Within ωB97M-V//ωB97X-D3(BJ), gaseous FeCp(NH2) (name: amido(cyclopentadienyl)iron) is found to have a Fe 3d weight in the excess-electron MO of the relaxed anion of 61 %, a Fe 4s weight in the excess-electron MO of the relaxed anion of 33 %, an excess-electron orbital weight outside the occupied free-atom shells (relaxed anion) of 5 % and an excess-electron orbital RMS radius (optimised anion) of 1.6 Å.